We ran DFT (PBEsol) on a neutral gold-site vacancy (site 4 of 7) in Pt2Au13 (P-1) (periodic cell with 30 atoms) and found that its DOS near EF (about ±0.4 eV) is 0.330 states/eV per atom.

When Ti4ZnInO2 (P-6m2) is calculated with DFT-LDA, the DOS near EF (about ±0.4 eV) is 0.685 states/eV per atom.